When the band of the bend of CH bonded to two C and Ru (mixed with the skeletal bend at CH bonded to two C and Ru; the 6th highest in wavenumber of 6 such; 5 modes per cell) at the reacting site before the step O-Ru(C5H5)(CO)2* + H2O → O-Ru(OH)(CO)2* + CpH (earlier: RuCpEt(CO)2 binds at O-H and loses Et as C2H6) on α-cristobalite SiO2(101) with a single-silanol density of 4.9 nm⁻² (computational cell 1.6 nm² in area) is calculated with rev-vdW-DF2 (remark: such values missed their lab check in r2SCAN+rVV10), the mean harmonic wavenumber weighted by IR intensity is 817 cm⁻¹.

We ran rev-vdW-DF2 on the band of the Si-N stretch of NH bonded to Mo and Si (mixed with the Mo-N stretch of NH bonded to Mo and Si; the lower in wavenumber of 2 such; one mode per cell) at the reacting site after the step N-H* + MoO2Cl2 → N-MoO2Cl* + HCl on Si(100)-(2×1) with coadsorbed NH2 and H (one pair per dimer, all NH2 along one edge of the dimer row) (computational cell 1.2 nm² in area) (remark: the product may have lower forms) and found that its harmonic frequency is 574 cm⁻¹.

We ran rev-vdW-DF2 on the band of the bend of OH bonded to two Hf (the lower in wavenumber of 2 such; 2 modes per cell) at the reacting site before the step O-H* + MoOCl4 → O-MoOCl3* + HCl on hydroxylated monoclinic HfO2(-111) slab carrying 2.3 bridging and 2.3 terminal OH groups per square nanometer (computational cell 1.3 nm² in area) (remark: such values missed their lab check in r2SCAN+rVV10; other bonds also changed, which the equation doesn't show) and found that its mean harmonic wavenumber weighted by IR intensity is 939 cm⁻¹.

When the band of the antisymmetric deformation of CH3 bonded to C (mixed with the bend of CH bonded to two C and Ru; 3 modes per cell) at the reacting site after the step N-H* + Ru(EtCp)(dmpd) → N-Ru(EtCp)* + Hdmpd (dmpd = 2,4-dimethylpentadienyl) on (0001) surface of β-Si3N4 bearing 6.0 NH2 and 6.0 NH per square nanometer (computational cell 1.5 nm² in area) is calculated with rev-vdW-DF2 (remark: such values missed their lab check in r2SCAN+rVV10; the product may have lower forms), the mean harmonic wavenumber weighted by IR intensity is 1443 cm⁻¹.

When B on Ga's site next to Mn on Ga's site in wurtzite GaN (space group P63mc) (charge +2, Cs symmetry, local vibrational mode: the 3rd highest of 8 found about its light atoms, mostly of atoms other than the defect's B) is calculated with PBEsol at r2SCAN's lattice, the harmonic vibrational frequency is 782 cm⁻¹.